Computed values

compound & case & method & energy difference ΔE between the second-lowest and lowest electronic configurations found at a separation of 0.4 Å [eV] & energy difference ΔE between the second-lowest and lowest electronic configurations found at a separation of 0.45 Å [eV] & energy difference ΔE between the second-lowest and lowest electronic configurations found at a separation of 0.5 Å [eV] & energy difference ΔE between the second-lowest and lowest electronic configurations found at a separation of 0.6 Å [eV] & energy difference ΔE between the second-lowest and lowest electronic configurations found at a separation of 0.7 Å [eV] & energy difference ΔE between the second-lowest and lowest electronic configurations found at a separation of 0.8 Å [eV] \\
\hline
an isolated pair of neutral Fe and Re atoms & lowest electronic state found & scalar-relativistic r2SCAN & 0.41 & 0.13 & 0.31 & 0.68 & 0.12 & 0.13 \\